Compound	System	Theory	Calculated band gap Eg (at the transition state) [eV]
wurtzite GaN co-doped with Ca (8.33% of cation sites) and Ti (8.33% of cation sites)	biaxially strained (+2%) (0001) film, single Ga40Ca4Ti4N48 SQS, coherent polarization reversal through the layered hexagonal phase	HSE06 on r²SCAN+rVV10 geometries	2.69